When aqueous-phase Ge–F hydrolysis of Ge(OH)3-F by H2O (model with 3 extra explicit waters, reacting associatively in pure water) is calculated with DLPNO-CCSD(T)/CBS//B3LYP-D4 plus ωB97M-V/SMD solvation (remark: this method missed its lab check; the change with temperature is unreliable), the log10 of the Eyring rate per bond in s⁻¹ (80 °C, in pure water) is 4.2 and the log10 of the Eyring rate per bond in s⁻¹ (160 °C, in pure water) is 4.2.
We ran LC-ωPBE-D3(BJ)/SMD//B3LYP-D4 on the cleavage of the B–O bond in the [BF2(OH)-OH]⁻ anion by aqueous HF (reactants plus 3 explicit H2O, etchant conc. 1 M, dissociative mechanism) (remark: this method missed its lab check; the change with temperature is unreliable; rough, as its top isn't a saddle) and found that its log10 of the Eyring rate per bond in s⁻¹ (80 °C, 1 mol/L of etchant) is 1.5.
We ran LC-ωPBE-D3(BJ)/SMD//B3LYP-D4 on the aqueous cleavage of the Si-O bond of SiF3-OAs(OH)2 (a cluster model of arsenic-doped oxide) by HF with H3O⁺ (3 more waters included explicitly, 1 mol dm⁻³ etchant with its components already associated, proceeds associatively) (remark: this method missed its lab check; the change with temperature is unreliable) and found that its log10 of the Eyring rate per bond in s⁻¹ (80 °C, 1 mol/L of preassociated etchant) is 5.8.
When the cleavage of the Sn–O bond in the tin-oxo resist model cluster Sn(OH)3-OSn(OH)2CH3 by aqueous H3PO4 (pathway with the entering group first bound to the metal, at 1 M etchant with 3 more explicit waters) is calculated with PBE0-D3(BJ)/SMD//B3LYP-D4 (remark: this method missed its lab check; the change with temperature is unreliable; rough, as its top isn't a saddle; the metal has fewer neighbors than in many solids, so may react far more easily than its film; the metal may hold too few waters; ωB97M-V's barriers on metals are below measured ones; forms with a further bridge, which can be much lower, were left out), the log10 of the Eyring rate per bond in s⁻¹ (80 °C, 1 mol/L of etchant) is 6.1 and the log10 of the Eyring rate per bond in s⁻¹ (160 °C, 1 mol/L of etchant) is 7.3.
We ran DLPNO-CCSD(T)/CBS//B3LYP-D4 plus ωB97M-V/SMD solvation on the aqueous cleavage of the Si-O bond of SiH3-OSiH3 (a cluster model of hydrogen silsesquioxane) by water (3 further explicit waters, in pure water, associative path) (remark: this method missed its lab check; the change with temperature is unreliable) and found that its log10 of the Eyring rate per bond in s⁻¹ (80 °C, in pure water) is -3.6 and its log10 of the Eyring rate per bond in s⁻¹ (160 °C, in pure water) is -2.1.
When aqueous Sc-O scission with OH⁻ as the etching species (Sc(OH)2(H2O)-OSc(OH)2(H2O) cluster for Sc2O3) (hydrolysis reaction, 3 additional explicit waters, etchant concentration 1 mol/L) is calculated with LC-ωPBE-D3(BJ)/SMD//B3LYP-D4 (remark: this method missed its lab check; the change with temperature is unreliable; the metal has fewer neighbors than in many solids, so may react far more easily than its film; the metal may hold too few waters; ωB97M-V's barriers on metals are below measured ones; forms with a further bridge, which can be much lower, were left out), the log10 of the Eyring rate per bond in s⁻¹ (80 °C, 1 mol/L of etchant) is 4.9.
When the aqueous cleavage of the Si-N bond of Si(NH2)3-NHSiH3 (a cluster model of silicon nitride) by H2O2 (keeping its O-O bond) (associative pathway, 3 additional explicit waters, etchant concentration 1 mol/L) is calculated with LC-ωPBE-D3(BJ)/SMD//B3LYP-D4 (remark: this method missed its lab check; the change with temperature is unreliable; ωB97M-V's Si-N barriers are far below those from measured etch rates), the log10 of the Eyring rate per bond in s⁻¹ (80 °C, 1 mol/L of etchant) is 3.4.
When OH⁻-mediated Si–N bond breaking in the Si(NH2)3-NHSi(NH2)3 cluster model of silicon nitride in water (associative pathway, 3 additional explicit waters, etchant concentration 1 mol/L) is calculated with PBE0-D3(BJ)/SMD//B3LYP-D4 (remark: this method missed its lab check; the change with temperature is unreliable; ωB97M-V's Si-N barriers are far below those from measured etch rates), the log10 of the Eyring rate per bond in s⁻¹ (80 °C, 1 mol/L of etchant) is 0.4.
When aqueous-phase scission of the indium–phosphorus bond in InCl2(H2O)-PH2 (a molecular model for InP) by H3PO4 (pathway with the entering group first bound to the metal, at 1 M etchant with 3 more explicit waters) is calculated with PBE0-D3(BJ)/SMD//B3LYP-D4 (remark: this method missed its lab check; the change with temperature is unreliable; the metal has fewer neighbors than in many solids, so may react far more easily than its film; the metal may hold too few waters; ωB97M-V's barriers on metals are below measured ones), the log10 of the Eyring rate per bond in s⁻¹ (80 °C, 1 mol/L of etchant) is 5.3 and the log10 of the Eyring rate per bond in s⁻¹ (160 °C, 1 mol/L of etchant) is 5.0.
We ran LC-ωPBE-D3(BJ)/SMD//B3LYP-D4 on the oxidation of a model Si(100) site by HO2⁻ in water (Si-Si bond of Si(OH)2-Si, edge of a Si10 cage with H caps) (stepwise oxidative pathway, 1 M etchant, 3 added explicit waters) (remark: this method missed its lab check; the change with temperature is unreliable) and found that its log10 of the Eyring rate per bond in s⁻¹ (80 °C, 1 mol/L of etchant) is 5.5.
We ran ωB97M-V/C-PCM//B3LYP-D4 on the aqueous oxidation of the Si-Si bond of Si(OSiH3)3-SiH3 (a cluster model of silicon under its native oxide) by HO2⁻ (stepwise oxidative pathway, 1 M etchant, 3 added explicit waters) (remark: this method missed its lab check; the change with temperature is unreliable; rough, as its top isn't a saddle) and found that its log10 of the Eyring rate per bond in s⁻¹ (80 °C, 1 mol/L of etchant) is 5.7.
We ran PBE0-D3(BJ)/SMD//B3LYP-D4 on the aqueous oxidation of the Ge-Si bond of Ge(SiH3)(OH)2-SiH3 (a cluster model of SiGe) by H2O2 with NH3 (3 further explicit waters, etchant at 1 mol/L, its parts already together, multistep oxidation) (remark: this method missed its lab check; the change with temperature is unreliable; ωB97M-V's barriers for Ge and SiGe are far above those from measured etch rates) and found that its log10 of the Eyring rate per bond in s⁻¹ (80 °C, 1 mol/L of preassociated etchant) is 0.8.
We ran LC-ωPBE-D3(BJ)/SMD//B3LYP-D4 on the aqueous-phase reaction of HCl with GeH2(GeH3)–OH (germanium cluster model) that breaks the Ge–O bond (3 more waters included explicitly, 1 mol dm⁻³ etchant with its components already associated, proceeds associatively) (remark: this method missed its lab check; the change with temperature is unreliable) and found that its log10 of the Eyring rate per bond in s⁻¹ (80 °C, 1 mol/L of preassociated etchant) is 8.0.
When the cleavage of the Ge–H bond in the SiGe cluster model Ge(SiH3)F2-H by aqueous F⁻ (associative pathway, 3 additional explicit waters, etchant concentration 1 mol/L) is calculated with DLPNO-CCSD(T)/CBS//B3LYP-D4 plus ωB97M-V/SMD solvation (remark: this method missed its lab check; the change with temperature is unreliable; ωB97M-V's barriers for Ge and SiGe are far above those from measured etch rates), the log10 of the Eyring rate per bond in s⁻¹ (80 °C, 1 mol/L of etchant) is -14.3.
We ran LC-ωPBE-D3(BJ)/SMD//B3LYP-D4 on the cleavage of the Si–Si bond in the Si cluster model SiH2(OH)-Si(OH)3 by aqueous F⁻ (associative pathway, 3 additional explicit waters, etchant concentration 1 mol/L) (remark: this method missed its lab check; the change with temperature is unreliable) and found that its log10 of the Eyring rate per bond in s⁻¹ (80 °C, 1 mol/L of etchant) is -3.6.
We ran PBE0-D3(BJ)/SMD//B3LYP-D4 on the aqueous cleavage of the B-N bond of B(OH)2-NHB(NH2)2 (a cluster model of boron nitride) by H3PO4 (3 further explicit waters, etchant at 1 mol/L, associative path) (remark: this method missed its lab check; the change with temperature is unreliable) and found that its log10 of the Eyring rate per bond in s⁻¹ (80 °C, 1 mol/L of etchant) is 5.6 and its log10 of the Eyring rate per bond in s⁻¹ (160 °C, 1 mol/L of etchant) is 4.9.